When Ti(C6H6)2 adsorbed on Si-terminated C54-TiSi2(111) precovered with 1.7 C6H6 per nm² (1.82 nm² cell) is calculated with rev-vdW-DF2, the shortest Ti-Si distance (adsorbate Ti, surface Si) is 2.91 Å, the longest Ti-C bond length in the adsorbate is 2.36 Å and the largest C-C bond length inside the adsorbate is 1.42 Å.